Computed values

Pd_5 adsorbed on pristine β-Mo2N(001) (lowest form found, unreacted with the surface) was studied in GGA-PBEsol (remark: the same calculation in r2SCAN+rVV10 missed its lab check; rests on an intact structure that is metastable against reacting with the surface), where its energy required to break up into separate 3- and 2-atom clusters on the surface equals 1.68 eV.

Rh5 adsorbed on clean wurtzite ZnO(10-10) (lowest form found, unreacted with the surface) was studied in GGA-PBEsol (remark: the same calculation in r2SCAN+rVV10 missed its lab check; rests on an intact structure that is metastable against reacting with the surface; the flat form isn't level), where its energy required to break up into separate 3- and 2-atom clusters on the surface equals 3.00 eV.

a 5-atom W cluster on bare β-Si3N4(0001) (lowest form found, unreacted with the surface) was studied in r2SCAN+rVV10 (remark: this method missed its lab check; rests on an intact structure that is metastable against reacting with the surface; the surface is metastable, as it has a lower form; the flat form isn't level), where its energy required to break up into separate 3- and 2-atom clusters on the surface equals -0.91 eV.